First-principles data

Compound & Symmetry & Case & Theory & Magnetic moment per atom [μ_B/atom] \\
\hline
SnV2S5Te & P3m1 & +1.5% biaxial strain in the (0001) plane & DFT-r2SCAN & 0.22 \\
Pb2NiF6 & P-3m1 & - & PBEsol+U & 0.22 \\
ScMn2Ga5 & I4/mmm & in the ferromagnetic phase & TM & 0.55 \\
Na2MnSnSe4 & I-4 & - & DFT (LDA) & 0.00 \\